Task: estimate the DFT (r2SCAN) result for Fe3Co2Ni in P4/mmm.
Answer: net moment 2.21 μB per atom